First-principles data

[harmonic transition-state theory on r2SCAN+rVV10//rev-vdW-DF2] the reaction Me-amd* → CH3NC(CH3)NCH2* + H* on Al-terminated Ni2Al3(10-11), Me-amd: N,N'-dimethylacetamidinate (remark: the same calculation in rev-vdW-DF2 missed its lab check on barriers): log10 of the forward rate constant in s⁻¹ (200 °C) = -0.2, log10 of the forward rate constant in s⁻¹ (300 °C) = 1.8, log10 of the forward rate constant in s⁻¹ (400 °C) = 3.2, log10 of the backward rate constant in s⁻¹ (300 °C, per site at unit coverages) = -0.7
[harmonic transition-state theory on optB88-vdW//rev-vdW-DF2] *CH3CH2CH2CH → *CH3CH2CH2C + *H on the Al/Ru-terminated RuAl(110) facet (remark: the same calculation in rev-vdW-DF2 missed its lab check on barriers; no saddle was found on the path): log10 of the forward rate constant in s⁻¹ (200 °C) = 11.9, log10 of the forward rate constant in s⁻¹ (300 °C) = 12.2, log10 of the forward rate constant in s⁻¹ (400 °C) = 12.5, log10 of the backward rate constant in s⁻¹ (300 °C, per site at unit coverages) = 4.4
[harmonic transition-state theory on optB88-vdW//rev-vdW-DF2] elementary step Co(CO)3(NO)* → Co(CO)3* + NO* on the Co/Si termination of CoSi(100) in the presence of 13.7 preadsorbed Si atoms/nm², surface cell area 1.17 nm² (remark: the same calculation in rev-vdW-DF2 missed its lab check on clean surfaces' barriers; an adsorbed state may be short-lived; the surface itself rearranges; may be too fast, as any rise to the separated fragments isn't counted): log10 of the forward rate constant in s⁻¹ (200 °C) = 10.5, log10 of the forward rate constant in s⁻¹ (300 °C) = 11.0, log10 of the forward rate constant in s⁻¹ (400 °C) = 11.3
[harmonic transition-state theory on optB88-vdW//rev-vdW-DF2] reaction Ru(CH2CHCH2)2(cod)* → Ru(cyclo[CCH2CH2CHCHCH2CH2CH])(CH2CHCH2)2* + H* on Ru(0001) precovered with 7.5 NH per nm², 1.59 nm² cell, cod: 1,5-cyclooctadiene (remark: the same calculation in rev-vdW-DF2 missed its lab check on clean surfaces' barriers; the layer has a lower arrangement that the search missed; may be too fast, as any rise to the separated fragments isn't counted): log10 of the forward rate constant in s⁻¹ (200 °C) = -0.5, log10 of the forward rate constant in s⁻¹ (300 °C) = 1.8, log10 of the forward rate constant in s⁻¹ (400 °C) = 3.4, log10 of the reaction probability per collision from the gas (300 °C, if the layer doesn't block it) = -6.5
[harmonic transition-state theory on RPBE//rev-vdW-DF2] the reaction MoCp(CO)2(NO)* → Mo(cyclo[CCHCHCHCH])(CO)2(NO)* + H* on Mo(321) precovered with 1.8 (Cp) per nm², 1.67 nm² cell (remark: an adsorbed state may be short-lived; may be too fast, as any rise to the separated fragments isn't counted): log10 of the forward rate constant in s⁻¹ (200 °C) = 2.6, log10 of the forward rate constant in s⁻¹ (300 °C) = 4.4, log10 of the forward rate constant in s⁻¹ (400 °C) = 5.7
[harmonic transition-state theory on r2SCAN+rVV10//rev-vdW-DF2] CH3F(ads) → CH3(ads) + F(ads) on clean Si-terminated ZrSi2(021), axes c < a < b (remark: the same calculation in rev-vdW-DF2 missed its lab check on barriers; a structure isn't fully relaxed): log10 of the forward rate constant in s⁻¹ (200 °C) = 5.6, log10 of the forward rate constant in s⁻¹ (300 °C) = 7.0, log10 of the forward rate constant in s⁻¹ (400 °C) = 8.0, log10 of the backward rate constant in s⁻¹ (300 °C, per site at unit coverages) = -17.8, log10 of the reaction probability per collision from the gas (300 °C) = -5.0
[harmonic transition-state theory on optB88-vdW//rev-vdW-DF2] reaction Al(CH3CH(CH2)CH3)2(iPr-amd)* → Al(CH3CH(CH2)CH3)(iPr-amd)* + CH3CH(CH2)CH3* on Al/Cu-terminated θ-CuAl2(101), iPr-amd: N,N'-diisopropylacetamidinate (remark: the same calculation in rev-vdW-DF2 missed its lab check on barriers): log10 of the forward rate constant in s⁻¹ (200 °C) = 6.0, log10 of the forward rate constant in s⁻¹ (300 °C) = 7.1, log10 of the forward rate constant in s⁻¹ (400 °C) = 7.9, log10 of the backward rate constant in s⁻¹ (300 °C, per site at unit coverages) = 1.1, log10 of the reaction probability per collision from the gas (300 °C) = -1.9
[harmonic transition-state theory on optB88-vdW//rev-vdW-DF2] reaction Zr(CH3O)(MeCp)2(CH3)* → Zr(cyclo[C(CH2)CHCHCHCH])(CH3O)(MeCp)(CH3)* + H* on Al-terminated D023-ZrAl3(110) (remark: the same calculation in rev-vdW-DF2 missed its lab check on barriers): log10 of the forward rate constant in s⁻¹ (200 °C) = -3.1, log10 of the forward rate constant in s⁻¹ (300 °C) = -0.4, log10 of the forward rate constant in s⁻¹ (400 °C) = 1.6, log10 of the backward rate constant in s⁻¹ (300 °C, per site at unit coverages) = -1.0, log10 of the reaction probability per collision from the gas (300 °C) = -8.1
[harmonic transition-state theory on optB88-vdW//rev-vdW-DF2] the reaction SiClI* → SiCl* + I* on Si/Ti-terminated Ti5Si3(0001) (remark: the same calculation in rev-vdW-DF2 missed its lab check on barriers; the program warned about an electronic state; further bonds break past the saddle): log10 of the forward rate constant in s⁻¹ (200 °C) = 2.6, log10 of the forward rate constant in s⁻¹ (300 °C) = 4.4, log10 of the forward rate constant in s⁻¹ (400 °C) = 5.6, log10 of the backward rate constant in s⁻¹ (300 °C, per site at unit coverages) = -3.3
[harmonic transition-state theory on optB88-vdW//rev-vdW-DF2] CCNH* → CCN* + H* on Pt(111) (remark: the same calculation in rev-vdW-DF2 missed its lab check on barriers): log10 of the forward rate constant in s⁻¹ (200 °C) = 3.8, log10 of the forward rate constant in s⁻¹ (300 °C) = 5.4, log10 of the forward rate constant in s⁻¹ (400 °C) = 6.6, log10 of the backward rate constant in s⁻¹ (300 °C, per site at unit coverages) = 3.3
[harmonic transition-state theory on rev-vdW-DF2] decomposition of SiH3CH3* into SiH2CH3* and H* over Ni/Si-terminated NiSi(010) (lattice constants ordered b < a < c) (remark: this method missed its lab check on barriers; the barrier may be too low, as DFT didn't follow the whole path): log10 of the forward rate constant in s⁻¹ (200 °C) = 12.1, log10 of the forward rate constant in s⁻¹ (300 °C) = 12.3, log10 of the forward rate constant in s⁻¹ (400 °C) = 12.5, log10 of the reaction probability per collision from the gas (300 °C) = 0.0
[harmonic transition-state theory on optB88-vdW//rev-vdW-DF2] RhH(CO)4* + O* → RhH(CO)3* + CO2* on Rh(111) predosed to 10.2 O per nm², surface cell area 1.57 nm² (remark: the same calculation in rev-vdW-DF2 missed its lab check on clean surfaces' barriers; it may split as it lands; the barrier may be too high, as the path starts above the reactants' lowest state; may be too fast, as any rise to the separated fragments isn't counted): log10 of the forward rate constant in s⁻¹ (200 °C, per site at unit coverages) = -3.3, log10 of the forward rate constant in s⁻¹ (300 °C, per site at unit coverages) = -0.5, log10 of the forward rate constant in s⁻¹ (400 °C, per site at unit coverages) = 1.5
[harmonic transition-state theory on r2SCAN+rVV10//rev-vdW-DF2] MoOCl4* + Si* → MoOCl3* + SiCl* step on Si-terminated Mo3Si(110) bearing a Si precoverage of 8.9 atoms per nm², surface cell area 1.35 nm² (remark: the same calculation in rev-vdW-DF2 missed its lab check on clean surfaces' barriers; an adsorbed state may be short-lived; it may split as it lands; only an estimate, as no saddle converged; may be too fast, as any rise to the separated fragments isn't counted): log10 of the forward rate constant in s⁻¹ (200 °C, per site at unit coverages) = 11.2, log10 of the forward rate constant in s⁻¹ (300 °C, per site at unit coverages) = 11.5, log10 of the forward rate constant in s⁻¹ (400 °C, per site at unit coverages) = 11.8
[harmonic transition-state theory on RPBE//rev-vdW-DF2] Ir(acac)(CO)2* → Ir(acac)(CO)* + CO* on Ir(111) with 7.4 O per nm² preadsorbed, 1.61 nm² cell, acac: acetylacetonate (remark: may be too fast, as any rise to the separated fragments isn't counted; the reactant is unbound in this method, so this means little): log10 of the forward rate constant in s⁻¹ (200 °C) = 8.4, log10 of the forward rate constant in s⁻¹ (300 °C) = 9.1, log10 of the forward rate constant in s⁻¹ (400 °C) = 9.7
[harmonic transition-state theory on rev-vdW-DF2] H transfer from H2O2* to dmap*, giving Hdmap* and OOH*, on Cu(111), Hdmap: 1-dimethylamino-2-propanol, dmap: 1-dimethylamino-2-propoxide (remark: this method missed its lab check on barriers): log10 of the forward rate constant in s⁻¹ (200 °C, per site at unit coverages) = 10.8, log10 of the forward rate constant in s⁻¹ (300 °C, per site at unit coverages) = 11.2, log10 of the forward rate constant in s⁻¹ (400 °C, per site at unit coverages) = 11.5, log10 of the backward rate constant in s⁻¹ (300 °C, per site at unit coverages) = 13.1
[harmonic transition-state theory on rev-vdW-DF2] reaction Ni(tmeda)Cl2* → NiCl2* + tmeda* on Al/Ni-terminated NiAl(110) precovered with 5.5 C2H5 per nm², 1.64 nm² cell, tmeda: tetramethylethylenediamine (remark: this method missed its lab check on clean surfaces' barriers; the layer has a lower arrangement that the search missed; the search may have missed a lower arrangement of the layer; DFT didn't follow the whole path; may be too fast, as any rise to the separated fragments isn't counted): log10 of the forward rate constant in s⁻¹ (200 °C) = 6.3, log10 of the forward rate constant in s⁻¹ (300 °C) = 7.6, log10 of the forward rate constant in s⁻¹ (400 °C) = 8.5